First-principles data

Hf2MgO5 (Cmcm), -1.6% [010] uniaxial strain by PBE0@PBE => calculated band gap 7.4 eV
SnSSe, freestanding sheet by GLLB-SC => me* 0.36 mₑ
WSb2 (Pnnm) by PET-OMat-S (machine-learned potential) => atomic volume 24 Å³ per atom
chair graphane (CH), applied [11-20]–[1-100] shear of +4.5% by DFT (LDA) => E(ε) − E(0) 10.34 meV per atom, shear stress component 12.10 GPa